V₂TaMoO₈ in Cm | GGA-PBE | ⟨dNN⟩ for V 1.898 angstrom | ⟨dNN⟩ for Ta 1.794 angstrom